Simulation summary

Task: estimate the DFT (PBEsol) result for a neutral P vacancy (V$_{P}$) (next to 1 Ga and 3 In) in InGa$_2$P$_3$ (P6$_3$mc, no. 186) (36-atom cell, from the pure elements).
Answer: formation energy 2.00 eV

Experiment gives bulk C (diamond) a smallest direct gap of 7.3 eV (E0' transition).
Task: estimate the non-SCC DFTB+LJ (tight binding) result for the (10-11) surface of C (R-3) (13.4 Å film, hydrogen-capped).
Answer: calculated E$_g$ (direct) 6.791 eV

Q: What does DFT (PBEsol) give for a (001) film of PbSe (about 9 Å thick, with Sr for the outermost Pb)?
A: The calculated electronic band gap is 1.17 eV.

Q: What does DFT (LDA) give for a slab model of the (001) surface of PtNi$_2$ (about 12 Å thick ({110} on the underlying cubic axes))?
A: The workfunction is 4.97 eV.